Computed values

SevenNet-0 (machine-learned potential) gives FeIrMnGa (F-43m) an isotropic shear modulus μ (Hill approximation) of 17.15 GPa, a Young's modulus (Voigt–Reuss–Hill average) of 49.86 GPa, a single-crystal elastic constant C11 of 180.5 GPa, a single-crystal elastic constant C12 of 180.1 GPa, a single-crystal elastic constant C44 of 56.19 GPa and a polycrystalline Poisson's ratio ν (Hill average) of 0.454. SevenNet-0 (machine-learned potential) gives Sc6In2BN (P4/mmm, No. 123) an isotropic shear modulus μ (Hill approximation) of 25.87 GPa, a Young's modulus (Voigt–Reuss–Hill average) of 70.21 GPa, a single-crystal elastic constant C11 of 147.6 GPa, a single-crystal elastic constant C12 of 38.35 GPa, a single-crystal elastic constant C13 of 53.99 GPa and a single-crystal elastic constant C33 of 149.1 GPa. r2SCANh gives PbZrO3 (lead zirconate) (R-3c, No. 167) (on the lattice of CaZrO3) a calculated bandgap energy of 4.03 eV. DFT-r2SCAN predicts that Be2SnPbP4 (I-4) has a harmonic average of the effective mass of holes over crystal directions of 0.205 m0. DFT-HSE06 gives the Nb-Ni compound NbNi5 (F-43m, No. 216) a calculated bandgap energy of 0.00 eV. DFT-r2SCAN gives NaCd2InS4 (sodium cadmium indium sulfide) (Pmm2, No. 25) a lowest photon energy hν with α ≥ 10 μm⁻¹ of 2.934 eV, a R(589 nm) of 18.47 %, a RI at 589 nm of 2.494, an extinction coefficient κ (λ = 589 nm) of 0.166, a RI at 193 nm of 2.244 and an extinction coefficient κ (λ = 193 nm) of 1.329. HSE06+D3 predicts that ScHOSe (Cmc2_1, No. 36) has a calculated min. direct gap of 3.480 eV and a harmonic average of the effective mass of holes over crystal directions of 0.732 m0. HSE06+D3(BJ) gives C6H4S4 (P2_1/c, No. 14) (at 1.5 GPa) a calculated bandgap energy of 1.97 eV. rVV10 predicts that HfTaSeTe3 (Pm, No. 6) has a formation enthalpy of -0.60 eV/atom. DFT-HSE06 gives Ru2Cu3PtAl6 (P4/mmm) an atomic volume of 13.4 Å³/atom. DFT-r2SCAN predicts that ScTiRu6B (P42/mmc) has a R(589 nm) of 59.89 %, an extinction coefficient κ (λ = 589 nm) of 3.856, a RI at 193 nm of 1.156 and an extinction coefficient κ (λ = 193 nm) of 2.350. DFT-PBEsol predicts that Mn4FePtNi4 (P4/m) has a cell length a of 6.628 angstrom, a unit-cell parameter c of 2.772 angstrom, a mass per unit volume of 9.622 g cm⁻³ and a mean distance to the closest neighbouring atom of 2.469 angstrom.